DFT results

DFT (r2SCAN) gives calcite CaCO3 in R-3c a density ρ of 2.71 g/cc, a ΔE vs. competing phases of -223 meV/atom and an E_coh per atom of 6.08 eV/atom. When CaCO3 (R-3c) is measured, the density is 2.7 g/cm³ (calcite (Iceland spar), 290 K) and the cohesive energy is 2849.3 kJ/mol (298 K, enthalpy of atomisation at 298.15 K).